DFT results

Task: estimate the r²SCAN on r²SCAN+rVV10 geometries result for the reaction Ta-N + CH3OH → Ta-OCH3 + H-N of one molecule with one Ta-N bond in non-crystalline Ta₃N₅ (one site picked for a low TS, d(Ta–N) = 2.11 Å, CN(attacked Ta) = 6 N, CN(leaving N) = 4 Ta, ∠Ta–N–Ta = 95°, 119°, 148° to the bond) (remark: the same calculation in r2SCAN+rVV10 missed its lab check on reaction energies; a learned potential made the glass; other bonds change too; the search is unsure in glasses with a metal; the attacked bond doesn't fully break).
Answer: reaction energy (from the free gas and the empty glass, negative if favourable) 0.92 eV